BEEF-vdW gives a neutral Ag-on-Au antisite (next to 8 Au and 4 Cu) in Au5Ag2Cu (C2/m) (32-atom cell, from the pure elements) (remark: doubtful: it includes the strain energy of another functional's geometry) a defect formation energy of -0.05 eV.